1. NaTa₇W₁₀Sb₂ in #123: r²SCAN E_f -0.12 eV per atom